Computed values

At the HSE06 ΔSCF on r2SCAN geometries level, a hydroxyl's O at interstitial H (charge -1; with two electrons trapped on metals) in amorphous InGaZnO_x (In/Ga/Zn molar ratio 2/1/3) (remark: a learned potential made the glass; most sites may ionize in a larger cell; some sites aren't minima in HSE06; most sites include a lasting rearrangement of the glass; most sites are probably less stable than at charge +1) shows an intersite spread in the chemical shift of the O 1s photoelectron binding energy (1σ, 29 sites) of 0.46 eV.